When the reaction Si-O + H2 → Si-H + H-O of one molecule with one Si-O bond in amorphous phase of ZrSiO4 (at one 1.67 Å bond picked for a low product, with the attacked Si bonded to 4 O, and the leaving O to 1 Si and 2 Zr at angles of 98° and 105° to the bond, before the molecule comes) is calculated with r2SCAN+rVV10 (remark: a learned potential made the glass), the net Bader charge of the silicon atom under attack is 3.22 e and the net atomic charge of the leaving O from Bader analysis is -1.48 e. We ran HISS on cobalt replacing boron in boron nitride (No. 216) (net spin moment: 2 μB for charge 0, 3 μB for charge -1) (remark: this method missed its lab check) and found that its acceptor level (1-/0) above E_v is 2.31 eV and its acceptor level (1-/0) below E_c is 4.34 eV. When the recoil ejection of InBr from the surface of amorphous InGaZnO4 slab, bare before O was replaced by 2 Br at 3.4 per nm² (8.879 eV kick of the InBr group as a whole away from the surface along its normal, attached through 3 In-O and 2 In-Br bonds, In 1.86 Å below the topmost atom, 1.16 nm² cell at 0 K, one trajectory, fragment = kicked atoms with any co-departing ligands, minus dropped ones) is calculated with r2SCAN molecular dynamics (remark: a learned potential made the glass), the upward displacement of the departing fragment at t = 20.04 fs is 0.58 Å, the upward displacement of the departing fragment at t = 38.04 fs is 1.05 Å, the upward displacement of the departing fragment at t = 59.04 fs is 1.53 Å, the upward displacement of the departing fragment at t = 86.04 fs is 2.05 Å, the upward displacement of the departing fragment at t = 116.04 fs is 2.53 Å and the upward displacement of the departing fragment at t = 152.04 fs is 3.01 Å. When hafnium replacing yttrium in cubic yttria (net charge -1, at the Y lattice position having 6 O atoms 2.25 to 2.33 Å away) is calculated with r2SCAN meta-GGA (remark: such values missed their lab check), the average initial-state O 1s core-level shift (CLS, binding-energy scale) from pristine bulk for 2 atoms in the shell 2.1 Å from the defect center, lower in value of the shell's 2 environments is -0.07 eV, the O 1s BE(defective) − BE(pristine), initial state only, single atom, higher-valued of 2 kinds of site at 2.1 Å from the defect centre is 0.02 eV, the initial-state O 1s core-level binding energy shift relative to the pristine crystal for an atom 2.2 Å from the defect center is 0.04 eV, the initial-state O 1s core-level binding energy shift relative to the pristine crystal for an atom 2.3 Å from the defect center is -0.16 eV, the initial-state O 1s core-level binding energy shift relative to the pristine crystal for an atom 2.8 Å from the defect center is -0.61 eV and the initial-state O 1s core-level binding energy shift relative to the pristine crystal for an atom 4.0 Å from the defect center is -0.34 eV. We ran detailed balance with unit sticking on r2SCAN+rVV10//rev-vdW-DF2 on Al(CH3CH(CH2)CH3)3 adsorbed on Al/Cu-terminated η2-CuAl(001) (axes b < c < a) (remark: the same calculation in rev-vdW-DF2 missed its lab check on binding energies; a pose with a barely broken bond is lower; some starts fell apart, so it may be short-lived) and found that its log10 of the desorption rate constant in s⁻¹ at 200 °C is 1.3, its log10 of the desorption rate constant in s⁻¹ at 300 °C is 4.4 and its log10 of the desorption rate constant in s⁻¹ at 400 °C is 6.4. We ran r2SCAN meta-GGA on near-interface In_Si in the Si3N4/Si(001) system (3.9 Å deep in Si, measured from interface 1) (remark: one site in one model; one charge is only metastable; the same calculation in HSE06 missed its lab check) and found that its thermodynamic transition level ε(+1/0) relative to the Si valence band maximum is -0.02 eV. When the reaction Ru(CH2CHCHCH2)(PhEt)* → Ru(PhEt)* + CH2CHCHCH2* on Ru(10-11) (PhEt: ethylbenzene) is calculated with harmonic transition-state theory on r2SCAN+rVV10//rev-vdW-DF2 (remark: the same calculation in rev-vdW-DF2 missed its lab check on barriers; an adsorbate's ring lies on the surface, and has nearly left its metal), the log10(k_1/s⁻¹), forward step, T = 200 °C is 11.4, the log10(k_1/s⁻¹), forward step, T = 300 °C is 11.7 and the log10(k_1/s⁻¹), forward step, T = 400 °C is 11.9. When the band of the torsion of OH bonded to Hf (one mode per cell) at the reacting site before the step Hf-O-H* + SiH(NMe2)3 → Hf-O-SiH(NMe2)2* + HNMe2 (earlier: HfCl4 binds at O-H and loses Cl as HCl, then H2O replaces the grafted group's Cl with OH, releasing HCl (three times)) on α-cristobalite SiO2(101) with 4.9 single silanols per nm² (1.6 nm² cell) is calculated with r2SCAN+rVV10 (remark: not checked against measurements; less sure, as it couples to atoms that were held), the I_IR per cell (E ⊥ surface) is 24 km/mol.